Computed values

baddeleyite-type hafnium dioxide, Ti replacing Hf next to Y replacing Hf, charge 0, spin 1/2, about C1 symmetry, nucleus: Hf with 7 O at 2.01 to 2.28 Å, 2.16 Å from the atom with the most spin by DD-PBE0 on HSE06 geometries (remark: a lower, rearranged state exists) → net spin within the atom's Voronoi cell -0.005 electrons
wurtzite aluminium nitride, Si replacing Al next to Zr replacing Al, charge 0, spin 1, about C1 symmetry, nucleus: Al with 4 N at 1.84 to 1.91 Å, 3.19 Å from the atom with the most spin by HSE → net spin within the atom's Voronoi cell 0.010 electrons, Ns↑ − Ns↓ in the atom's PAW sphere 0.001 electrons, integrated p spin density inside the atomic PAW sphere 0.002 electrons, d-orbital spin population in the atom's PAW sphere 0.001 electrons
alpha-germanium, Ti at an interstitial site, at the measured lattice, charge +1, spin 3/2, about Td symmetry, nucleus: Ge with 4 Ge at 2.45 Å, 8.49 Å from the atom with the most spin, mean of 12 alike by HSE → net spin within the atom's Voronoi cell 0.001 electrons
α-Al2O3 (R-3c), Ca on Al's site next to Y on Al's site, charge 0, spin 1/2, about C1 symmetry, nucleus: Al with 6 O at 1.81 to 1.98 Å, 1.96 Å from the atom with the most spin by HSE → net spin within the atom's Voronoi cell -0.008 electrons, Ns↑ − Ns↓ in the atom's PAW sphere -0.002 electrons, integrated p spin density inside the atomic PAW sphere -0.004 electrons, d-orbital spin population in the atom's PAW sphere -0.002 electrons